Ti(OiPr)4 adsorbed on hydroxylated wurtzite ZnO(0001), with 5.6 bridging OH per nm² (coverage 0.69 per nm², intact) was studied in r2SCAN+rVV10 (remark: partly dissociated, with a bond stretched by over 18%; the slab has an unscreened polarization field; a bond of the surface opens), where its minimum O-Zn distance between adsorbate O and surface Zn equals 1.97 Å, its minimum Ti-O distance between adsorbate Ti and surface O equals 1.78 Å, its closest H···O hydrogen-bonding contact, surface O-H as donor equals 2.06 Å, its largest Ti-O bond length change, adsorbed minus free molecule equals 0.368 Å, its largest C-O bond length change, adsorbed minus free molecule equals 0.027 Å and its largest C-H bond length change, adsorbed minus free molecule equals 0.013 Å.